amorphous SiO2 with 4.1 OH per nm², etch step (*O)SiF3 + CH3F(g) → *OCH3 + SiF4(g) (CH3F breaking the last Si-O back bond; once the site has reacted with 2 HF), at the Si that starts bonded to F at 1.56, F at 1.57, F at 1.57 and O at 1.60 Å, whose 1.60 Å bond breaks, 1.45 nm² cell by r²SCAN+rVV10 (remark: this method missed its lab check on barriers; one patch of a glass that a learned potential made; one site of one small amorphous model; the surface is metastable, as it has a lower form) => E_act (adsorbed reactants → TS) 2.19 eV, ΔE‡ measured from the separated reactants 1.79 eV, transition-state energy relative to the adsorbed products 2.05 eV, overall reaction barrier, taken as the greatest climb from any state to a later one on the energy profile including desorption 2.19 eV
wz-AlN with a cation-site Sb concentration of 33.3%, 0 GPa, Al32Sb16N48 quasirandom supercell, single configuration by DFT-r2SCAN (remark: the same calculation in r2SCAN+rVV10 missed its lab check; the gap is narrow, which makes responses unsure; linear only in small fields; functionals disagree widely) => kt2 (electromechanical coupling) 0.7 %
β-N4Si3, Si interstitial, spin magnetic moments of 1 and 0 μB in charge states +1 and 0, respectively by DD-r²SCAN (remark: the spin is unsure; such values missed their lab check) => photon energy of vertical emission on electron capture at charge +1, if radiative 1.93 eV, vertical photoionization energy for electron emission from charge state 0 3.93 eV, classical (Franck-Condon) emission energy for radiative hole capture at charge 0 3.02 eV, vertical optical ionization energy, hole to the valence band, initial charge state +1 5.02 eV
As in place of one Al atom 5.4 Å below the Al-terminated Al3Ti(110) surface by RPBE on rescaled rev-vdW-DF2 geometries (remark: the same calculation in rev-vdW-DF2 missed its lab check on pure metals) => E_subst for As replacing Al, with μ(As) = E(AsH3, gas) − (3/2)E(H2, gas) and μ(Al) = E(solid Al) per atom -0.47 eV
HfO2 (Pca2₁), film orientation (101), biaxial strain ε = +3% by DFT (LDA) (remark: not checked against measurements) => unit-cell parameter a 5.198 Å, b-axis lattice constant 5.127 Å, c-axis length 5.012 Å
bare W(110), reaction Hf(MeCp)2Me(OMe) → C14H19HfO* + H* (by C-H scission; Hf(MeCp)2Me(OMe) = methoxo(methyl)bis(methylcyclopentadienyl)hafnium) at a full inhibitor layer of acetic acid (bound by AcOH → C2H3O2* + ½ H2; 7.4 per nm²), 1.48 nm² cell, gas at 10 Pa by transition-state theory on optB88-vdW//r²SCAN+rVV10 (remark: not checked against measurements; from a constrained structure, not a true saddle; its electronic state is in doubt; the final products' energy is unknown; the inhibitors move aside, over an unknown barrier; with estimated vibrations) => base-10 logarithm of the per-site net rate in s⁻¹ at 150 °C, assuming no competing reactions -52.4, base-10 logarithm of the per-site net rate in s⁻¹ at 250 °C, assuming no competing reactions -43.2, base-10 logarithm of the per-site net rate in s⁻¹ at 350 °C, assuming no competing reactions -36.9
diamond cubic Si (Fd-3m), substitutional Au atom paired with the F interstitial, charge -1, spin 1/2, about Cs symmetry, nucleus: Si with 4 Si at 2.34 to 2.37 Å, 5.93 Å from the atom with the most spin, mean of 2 alike by DD-PBE0 on HSE06 geometries (remark: sensitive to the k-mesh) => net spin within the atom's Voronoi cell 0.031 electrons
diamond-cubic Ge (Fd-3m), substitutional Cr atom, -1 charge state with 3 unpaired e⁻ by DFT-PBEsol (remark: from a small supercell, whose images affect the defect strongly) => shortest Cr–Ge distance around Cr (×3) 2.41 Å, Cr–Ge distance (4th nearest Ge atom) 2.41 Å
InGaZnO4 (amorphous, low density, 4.75 g/cm³), Zn atom (bonded to 4 O; 3.60 Å from the defect) at an O vacancy (charge +2; the missing O was bonded to 3 In and 1 Ga; nearest metals In at 2.0 Å, Ga at 2.2 Å, In at 2.4 Å, In at 2.8 Å and Zn at 3.5 Å) by LAK on r²SCAN geometries (remark: such values missed their lab check; a learned potential made the glass; the sign means little, as η is near 1) => C_Q(⁶⁷Zn) -25.6 MHz
amorphous InGaZnO_x (In/Ga/Zn molar ratio 3/2/1), In atom (bonded to 5 O at 2.06 to 2.34 Å), defect-free quenched configuration #2 by DFT-r2SCAN (remark: such values missed their lab check, which had only other elements; a learned potential made the glass) => indium-115 quadrupolar coupling C_Q -214 MHz, asymmetry parameter of the nuclear quadrupole interaction 0.44
baddeleyite (O2Zr), O monovacancy paired with an O monovacancy, charge -1, spin 1/2, on the O site with 4 Zr at a mean 2.21 Å and the O site with 4 Zr at a mean 2.21 Å, about Ci symmetry, nucleus: Zr with 7 O at 2.03 to 2.29 Å, 3.93 Å from the atom with the most spin, mean of 2 alike by DFT-HSE06 (remark: hardly checked against measurements for such a metal; much of the isotropic part may be the PAW potential's error; the isotropic part is numerically unsure by about 3 MHz; the orbital term is left out, and may be large; the isotropic part lacks core polarization) => isotropic ⁹¹Zr HFCC -2.71 MHz
pair of neutral Co and In atoms in vacuum, lowest state found, E(AB) − E(A) − E(B) by scalar-relativistic PBE0 (remark: not checked against measurements) => pair potential V(r) at r = 0.7 Å 610.6 eV, pair potential V(r) at r = 0.8 Å 370.7 eV, pair potential V(r) at r = 0.9 Å 235.1 eV, pair potential V(r) at r = 1 Å 151.4 eV, pair potential V(r) at r = 1.1 Å 97.78 eV, pair potential V(r) at r = 1.2 Å 63.21 eV
the gas-phase reaction GaMe2(OiPr) → GaMe(OiPr) + Me by ωB97M-V//PBE0-D3(BJ) (remark: not checked against measurements) => bond dissociation enthalpy at 298 K 315.1 kJ mol⁻¹, reaction free energy at 298 K and 1 bar 269 kJ mol⁻¹, reaction free energy at 500 K and 1 bar 237 kJ mol⁻¹, reaction free energy at 700 K and 1 bar 204 kJ mol⁻¹
Cu substituting for Ru at the Σ3 (112)[1-10] symmetric tilt grain boundary in CsCl-type RuAl, solute coverage of 1.15 nm⁻² by DFT-r2SCAN (remark: not checked against measurements) => segregation energy at the most favourable site relative to the corresponding bulk RuAl site, negative if bound -0.11 eV
amorphous In-Zn-O with In:Zn = 5:1, O atom (bonded to 3 In; to 4 In without the defect; 2.99 Å from the defect) at interstitial H (charge +1; as a hydroxyl; nearest metals In at 2.5 Å, In at 2.7 Å, In at 2.8 Å, In at 2.8 Å and In at 2.9 Å) by DFT-r2SCAN (remark: such values missed their lab check; a learned potential made the glass; the sign means little, as η is near 1) => oxygen-17 quadrupolar coupling C_Q 2.26 MHz, asymmetry parameter of the nuclear quadrupole interaction 0.96
clean Ru(0001), reaction C2H3O2* + H2 → AcOH + H* at a full inhibitor layer of acetic acid (bound by AcOH → C2H3O2* + ½ H2; 7.6 per nm²), lateral cell area 1.57 nm², under 10 Pa of gas by transition-state theory on rev-vdW-DF2//r²SCAN+rVV10 (remark: r2SCAN+rVV10 missed its lab check on layers' densities and losses; includes a rearrangement of the surface) => Arrhenius activation energy of the reaction from the adsorbed state at 250 °C 1.36 eV, log10 k_fwd (k_fwd in s⁻¹, adsorbed reactant) at 250 °C -0.3
vacant O site near the boundary between non-crystalline Al2O3 and non-crystalline In3GaZn2O8, 5.2 Å into the amorphous Al2O3 from interface 1, total charge 0, reaction: the O vacancy + H2 → 2 H on its cations by DFT-r2SCAN (remark: one path at one site in one model; may include a change elsewhere in the stack; only H's modes are counted; not checked against measurements) => zero-point energy correction to the forward activation energy, with hydrogen -0.166 eV, ZPE correction to the forward barrier (D) -0.118 eV, change in reverse barrier height due to zero-point energy, H case -0.170 eV, zero-point contribution to the barrier of the back reaction with deuterium -0.121 eV, zero-point energy contribution to ΔE of reaction, with hydrogen 0.004 eV, ΔE_ZPE (reaction, D) 0.003 eV
amorphous In-Ga-O with In:Ga = 1:2, Ga atom (bonded to 4 O at 1.81 to 1.88 Å) (the lower in coupling of 2 such), defect-free quenched configuration #1 by DFT-r2SCAN (remark: such values missed their lab check; a learned potential made the glass) => C_Q (e²qQ/h) of ⁷¹Ga -12.7 MHz, asymmetry parameter of the nuclear quadrupole interaction 0.59
cleavage of free WFCl5⁺ into WFCl4 and Cl with the charge retained on the Cl fragment by ωB97M-V//ωB97X-D3(BJ) (remark: not checked against measurements) => 0 K dissociation energy 4.69 eV
Sn-doped t-HfO2 (P42/nmc) with 3.12% cation substitution and 1.56% of O sites vacant, the vacancies left uncompensated, 0 GPa, Hf31SnO63 quasirandom supercell, single configuration by r²SCAN+rVV10 (remark: this method missed its lab check; the cell is held, and may deform if free; linear only in small fields; functionals disagree widely) => mean static dielectric constant at fixed strain 99.0, smallest eigenvalue of the static εr tensor at zero strain change 18.2, intermediate principal static dielectric constant at constant strain 88.4, largest principal static dielectric constant at fixed strain 190.4
gas-phase reaction SiCl3(CH2CH2CH3) + Si(OH)2(OSiH3)2 → Si(OH)(OSiH3)2(OSiCl2(CH2CH2CH3)) + HCl, second reactant: a molecular model of a geminal silanol; surface modeled: silica by PBE0-D3(BJ)//ωB97X-D3(BJ) (remark: not checked against measurements) => enthalpy of reaction at 298 K -37.7 kJ mol⁻¹
a free-standing (001) film of 6 cation layers cut from polar orthorhombic (Pca21) HfO2, polar axis c, 1×2 cell, with 2 × (OH⁻ added on the positive face and H⁺ added on the negative face), doped with 1 Ba for Hf and 1 O vacancy per 52 Å² cell, dopants in the outermost cation layer at the polarization's negative face by r²SCAN on r²SCAN+rVV10 geometries (remark: the same calculation in r2SCAN+rVV10 missed its lab check; the doped film is only metastable with the dopants in the middle; includes a lasting rearrangement of the host with the dopants in the middle) => segregation energy from the film's middle (negative if favorable) -2.824 eV per Ba
gaseous SeEt2, name: diethylselenium by PBE0-D3(BJ)//ωB97X-D3(BJ) (remark: not checked against measurements) => AIE 7.89 eV
defect complex V_O + 2 H near the heterointerface of an amorphous Al2O3 film on amorphous InGaZnO4, 1.6 Å from interface 2 on the amorphous InGaZnO4 side by DFT-HSE06 (remark: one site in one model; includes a wider rearrangement of the stack; a lower structure may be missing; not checked against measurements) => Eb relative to 2 free H atoms (positive if bound), at fixed charge q = +2 4.93 eV, −ΔE for the capture of 2 free H atoms, EF at the CBM of a-InGaZnO4 4.93 eV